YAuBi2 (space group P4/nmm); r2SCAN+rVV10; colour CIELAB (L*) 85; colour CIELAB (a*) -2; colour CIELAB (b*) 3; colour CIELAB (C*) 3